Computed values

Q: What does hybrid DFT (HSE06) give for the tantalum-nitrogen pair (Ta_Hf–N_O) in baddeleyite-type HfO2?
A: The metastable transition level above valence band (+1/0) is 1.24 eV and the metastable transition level below conduction band (+1/0) is 4.45 eV.

Task: estimate the hybrid DFT (HSE06) result for the calcium-calcium pair (Ca_Zr–Ca_Zr) in monoclinic ZrO2 [P21/c].
Answer: metastable transition level above valence band (-3/-4) 1.47 eV and metastable transition level below conduction band (-3/-4) 3.74 eV

Q: What does hybrid DFT (HSE06) give for the yttrium-tantalum pair (Y_Zr–Ta_Hf) in Hf1 O4 Zr1 [Pc] (ordered alloy structure)?
A: The metastable transition level above valence band (-1/-2) is 5.32 eV and the metastable transition level below conduction band (-1/-2) is 0.26 eV.